formula	symmetry	case	theory	remark	¹⁴N isotropic hyperfine coupling constant [MHz]	axial part b of the ¹⁴N hyperfine interaction (A∥ = a_iso + 2b) [MHz]
wurtzite aluminum nitride	P6₃mc	Li-Ti pair (Li_{Al}–Ti_{Al}), charge 0, spin 1/2, about Cs symmetry, nucleus: N with 3 Al at 1.82 to 1.84 Å and 1 Li at 1.94 Å, 3.33 Å from the atom with the most spin, mean of 2 alike	r2SCAN on HSE06 geometries	in a test radical the isotropic part was over 25% off the all-electron value	4.91	2.86